First-principles data

[TASK] 14H-PbI2 in P3m1, sheet, 3 layers: IP = 6.66 eV
[rVV10] LiSO3F in C2/m, sheet, 2 layers: IP = 8.32 eV
[BEEF-vdW] GeO₈Ti₂Zr(100) surface in Cmm2, orthorhombic, slab thickness = 9.7 Å: IP = 7.66 eV
[DFT-HSE06] CsI₃Ni(101̄0) surface in P6₃/mmc, hexagonal, slab thickness = 13.7 Å (remark: not the ground state): IP = 5.51 eV
[HSE06+D3(BJ)] S₄Sb₆Te₅ in Cm, monoclinic, two-dimensional (2D) nanosheet, 1-layer (remark: doubtful): IP = 5.42 eV
[DFT-HSE06] O₃PdSe in C2/m, monoclinic, two-dimensional (2D) nanosheet, 2 ML: IP = 6.16 eV
[DFT-PBEsol] AtCoO₆Ra(112̄0) surface in P312, trigonal, slab thickness = 10.4 Å: IP = 5.38 eV
[SG4] AgAlO2 in P63/mmc, (10-10) surface, 10.0 Å film: IP = 5.07 eV
[DFT-HSE06] Cd₂PbSe₃(010) surface in C2/c, monoclinic, slab thickness = 12.3 Å: IP = 5.13 eV
[DFT-HSE06] BaO, slab model of the (101̄0) surface, ~8 Å thick, outermost Ba replaced by Ca: IP = 4.41 eV
[r2SCAN+D3(BJ)] AsP in C2/m, sheet, 2 layers: IP = 5.59 eV
[r2SCAN+rVV10] MoPt₂Se₈V in P2, monoclinic, two-dimensional (2D) nanosheet, 2 ML: IP = 5.18 eV
[DFT (LDA)] BrF₆HgP in P1, triclinic, two-dimensional (2D) nanosheet, 1-layer (remark: doubtful): IP = 10.21 eV
[DFT-r2SCAN] CrF₆MgRb(112̄0) surface in P312, trigonal, slab thickness = 7.8 Å: IP = 6.67 eV
[DFT-PBEsol] Ba₂Sb₄Sn₂Sr(010) surface in C2/m, monoclinic, slab thickness = 5.3 Å: IP = 3.23 eV
[optPBE-vdW] Al₂O₃(110) surface in C2/c, monoclinic, slab thickness = 9.3 Å: IP = 7.91 eV
[N12-SX] LaSSeTl(112̄0) surface in R3m, rhombohedral, slab thickness = 6.4 Å: IP = 4.48 eV
[HSE12s] Ag₂Cu₃F₈(110) surface in C2/m, monoclinic, slab thickness = 15.3 Å (remark: doubtful: the cells may differ in a second way, such as a distortion that only some of them made, so their differences needn't come from the stated change): IP = 8.31 eV
[DFT-r2SCAN] HfS(110) surface in I4₁md, tetragonal, slab thickness = 17.9 Å: IP = 2.88 eV
[DFT-HSE06] As₂Ge₂KNa(112̄0) surface in P3m1, trigonal, slab thickness = 5.7 Å: IP = 3.65 eV
[SCAN+rVV10] ordered W₀.₅Mo₀.₅S₂, neutral Mo vacancy (V_Mo) in a sheet, 24-atom supercell: IP = 5.95 eV
[r2SCAN+D3(BJ)-ATM] CaP4 in P21/c, (010) surface, 12.9 Å film: IP = 4.53 eV
[HISS] AsAuCa(112̄0) surface in P6₃mc, hexagonal, slab thickness = 6.6 Å: IP = 4.95 eV
[DFT-r2SCAN] AuCaNSr(110) surface in Cmcm, orthorhombic, slab thickness = 10.8 Å: IP = 2.51 eV
[DFT-HSE06] O₄TaY(100) surface in Pmn2₁, orthorhombic, slab thickness = 10.6 Å (remark: doubtful: the cells may differ in a second way, such as a distortion that only some of them made, so their differences needn't come from the stated change): IP = 6.95 eV
[DFT-HSE06] RbPtO6I in P312, (11-20) surface, 7.8 Å film: IP = 6.92 eV
[DFT-PBEsol] CaCl₆Mn, neutral Cl vacancy (V_Cl) in a sheet, 32-atom supercell: IP = 6.75 eV
[DFT (LDA)] RbGaSbH in P3m1, (11-20) surface, 4.4 Å film: IP = 3.81 eV
[vdW-DF2] As₂B₅PSb₂(010) surface in Imm2, orthorhombic, slab thickness = 6.9 Å: IP = 5.10 eV
[DFT-r2SCAN] LaHI2, neutral H vacancy in a sheet, 64-atom cell: IP = 4.42 eV
[DFT-PBEsol] AuHfN(101̄1) surface in R3̄m, rhombohedral, slab thickness = 12.1 Å (remark: doubtful: the cells may differ in a second way, such as a distortion that only some of them made, so their differences needn't come from the stated change): IP = 4.77 eV
[HSE12] AlInS₂Se in Cmc2₁, orthorhombic, two-dimensional (2D) nanosheet, 2 ML: IP = 7.44 eV